Task: estimate the transition-state theory on rev-vdW-DF2//r²SCAN+rVV10 result for the reaction Ru(dmbd)(CO)3 → Ru(dmbd)(CO)2* + CO* (Ru(dmbd)(CO)3 = tricarbonyl(2,3-dimethylbutadiene)ruthenium) at a full inhibitor layer of bis(dimethylamino)dimethylsilane (bound by SiMe2(NMe2)2 → SiC6H17N2* + ½ H2; 1.9 per nm²) on bare ruthenium(0001) (1.57 nm² surface unit cell, gas-phase pressure of 10 Pa) (remark: not checked against measurements; from a constrained structure, not a true saddle; the inhibitors move aside, over an unknown barrier; the top may be a constrained point on the way into the layer; with estimated vibrations).
Answer: log10 of the net rate per site in s⁻¹, ignoring competing reactions (150 °C) -15.6, log10 of the net rate per site in s⁻¹, ignoring competing reactions (250 °C) -13.1 and log10 of the net rate per site in s⁻¹, ignoring competing reactions (350 °C) -11.4

Q: What does transition-state theory on rev-vdW-DF2//r²SCAN+rVV10 give for the reaction O-H* + Hf(NO3)4 → O-Hf(NO3)3* + HNO3 at a full inhibitor layer of acetic acid (bound by AcOH + OH* → C2H3O2* + H2O; 3.4 per nm²) on amorphous SiO2 with 4.1 OH per nm² (1.45 nm² cell, gas at 10 Pa) (remark: not checked against measurements; one patch of a glass that a learned potential made; the slab has a lower form; with estimated vibrations)?
A: The log10 of the net rate per site in s⁻¹, ignoring competing reactions (150 °C) is -8.9, the log10 of the net rate per site in s⁻¹, ignoring competing reactions (250 °C) is -7.9 and the log10 of the net rate per site in s⁻¹, ignoring competing reactions (350 °C) is -7.2.

Task: estimate the transition-state theory on r²SCAN+rVV10 result for the reaction O-H* + Mo(MeCp)(CO)2(NO) → O-Mo(CO)2(NO)* + MeCpH (Mo(MeCp)(CO)2(NO) = dicarbonyl(methylcyclopentadienyl)(nitrosyl)molybdenum) on TiN(111) + 1 ML O (next-layer N sites) + 1/3 ML H (on O) (0.93 nm² surface unit cell, gas-phase pressure of 10 Pa) (remark: this method missed its lab check on sticking probabilities; the path was followed in a higher electronic state).
Answer: log10 of the net rate per site in s⁻¹, ignoring competing reactions (150 °C) -8.9, log10 of the net rate per site in s⁻¹, ignoring competing reactions (250 °C) -7.5, log10 of the net rate per site in s⁻¹, ignoring competing reactions (350 °C) -6.6 and log10 of the net rate per site in s⁻¹, ignoring competing reactions (450 °C) -6.0

Q: What does transition-state theory on rev-vdW-DF2//r²SCAN+rVV10 give for the reaction MoOCl3* + H2 → MoHCl3(OH)* (with further changes of bonds) on amorphous HfO2 (6.7 OH nm⁻²) with co-adsorbed MoOCl3 and Cl from MoOCl4 dissociation (1.19 nm² surface unit cell, gas-phase pressure of 10 Pa) (remark: not checked against measurements; one patch of a glass that a learned potential made; other bonds change too; the precursor's own reaction is doubtful; the product can fall back, so it assumes a further step that takes 1 s; the reference surface relaxed to a lower form; with estimated vibrations)?
A: The log10 of the net rate per site in s⁻¹, ignoring competing reactions (150 °C) is -18.3, the log10 of the net rate per site in s⁻¹, ignoring competing reactions (250 °C) is -14.5, the log10 of the net rate per site in s⁻¹, ignoring competing reactions (350 °C) is -13.7 and the log10 of the net rate per site in s⁻¹, ignoring competing reactions (450 °C) is -13.5.